NaGaSi2O6 (C2/c), +2.25% [100] uniaxial strain by HSE06@PBE => theoretical bandgap energy 5.8 eV
LiFe6Ge3Si (R3m) by PBEsol => D(E) averaged from about 0.4 eV below to about 0.4 eV above EF 0.759 states/eV per atom, spin polarization near the Fermi level -38.49 %, highest spin moment of any atom 1.879 Bohr magnetons
rutile TiO2 (P42/mnm), +4.5% [001]/[100] shear strain by PBEsol => avg. NN distance rNN 1.930 Å, shortest Ti nearest-neighbour distance 1.930 Å, maximum first-shell bond length around titanium 1.978 Å
MgBi2HfO6 (R3) by LDA => average volume per atom 13 Å3/atom
Sc5In3N8 (Pmm2) by PET-OMat-S (machine-learned potential) => lowest ω_opt(Γ) (< 0 if imaginary) 102.4 cm^-1
TaW (R-3m) by PBE => crystal density 17.76 g/cm³, avg. NN distance rNN 2.797 Å, cell length a 9.192 Å, lattice parameter c 5.593 Å
W5Ge3 (P63/mcm), +2.25% biaxial strain in the (0001) plane by PET-MAD-S 1.6 (machine-learned potential) => E_strain 20.88 meV/atom, mean in-plane normal stress in the tension-positive convention 9.126 GPa
α-NiS (P63/mmc), -1% uniaxial strain along [1-100] by LDA => D(E) averaged from about 0.2 eV below to about 0.2 eV above EF 0.599 states/eV per atom, E_strain 0.320 meV/atom, uniaxial normal stress (compression negative) -0.976 GPa